Within DFT (r2SCAN), hexagonal Al₆Ag₄Ba (P6̄m2) is found to have a nearest neighbours (Ag–Al) of 2.66 Å and a nearest neighbours (Ba–Ag) of 3.44 Å.
Within r²SCAN+rVV10, triclinic C₁₄H₁₃IN₂O₃ (P1̄) is found to have a nearest neighbours (C–H) of 1.08 Å, a nearest neighbours (O–N) of 1.26 Å, a nearest neighbours (N–N) of 1.28 Å, a nearest neighbours (C–O) of 1.35 Å, a nearest neighbours (C–C) of 1.38 Å and a nearest neighbours (C–N) of 1.39 Å.